Calculated properties

| Formula | Space group | Theory | Volume [Å³/atom] |
|---|---|---|---|
| As3Cs2PRu4 | Amm2 | SevenNet-l3i5 (machine-learned potential) | 24.7 |